crystal, system, functional, remark, reverse activation barrier from the separately adsorbed products [eV]
surface reaction NH3_ads → NH2_ads + H_ads on Mo(321) with 9.0 × 10¹⁴ cm⁻² of preadsorbed C, supercell area of 1.11 nm², rev-vdW-DF2, "this method missed its lab check on clean surfaces' barriers; the surface itself rearranges; the layer rearranges into a higher form than its reference, and a lower one may exist; the search may have missed a lower arrangement of the layer; may include a further rebuilding of the surface", 1.54
surface reaction RuOF_ads → RuO_ads + F_ads on Ru(0001) with 23.6 × 10¹⁴ cm⁻² of preadsorbed B, supercell area of 1.02 nm², optB88-vdW//rev-vdW-DF2, "the same calculation in rev-vdW-DF2 missed its lab check on clean surfaces' barriers; the surface itself rearranges; the layer rearranges into a lower form than its reference; the layer has a lower arrangement that the search missed; the search may have missed a lower arrangement of the layer; only an estimate, as no saddle converged", 1.02